DFT results

When N on O's site next to Y on Al's site in α-Al2O3 [R-3c] (charge +1) is calculated with r2SCAN (remark: such values missed their lab check, which had only other elements), the initial-state Al 2p binding-energy shift from the perfect crystal (one atom 2.2 Å from the defect's centre) is 0.36 eV, the initial-state Al 2p binding-energy shift from the perfect crystal (one atom 2.3 Å from the defect's centre) is 0.33 eV, the initial-state Al 2p binding-energy shift from the perfect crystal (one atom 2.4 Å from the defect's centre) is 0.44 eV, the initial-state Al 2p binding-energy shift from the perfect crystal (one atom 3.7 Å from the defect's centre) is 0.43 eV and the initial-state Al 2p binding-energy shift from the perfect crystal (one atom 4.7 Å from the defect's centre) is 0.88 eV.